Compound, Symmetry, Theory, Result
Bi2SnBa2, #36, r2SCAN+rVV10, mean Bader basin volume (Ba) 30.9 Å³; mean Bader basin volume (Sn) 36.2 Å³; mean Bader basin volume (Bi) 50.1 Å³
LaTc3O12, R3c, DFT (r2SCAN), mean Bader basin volume (La) 17.6 Å³; mean Bader basin volume (Tc) 11.4 Å³; mean Bader basin volume (O) 18.3 Å³
AlSbTe3, #11, r2SCAN+rVV10, mean Bader basin volume (Al) 8.6 Å³; mean Bader basin volume (Sb) 27.8 Å³; mean Bader basin volume (Te) 46.8 Å³
Be3ZnKF9, #188, DFT (r2SCAN), mean Bader basin volume (K) 20.6 Å³; mean Bader basin volume (Zn) 8.4 Å³; mean Bader basin volume (Be) 1.3 Å³; mean Bader basin volume (F) 15.4 Å³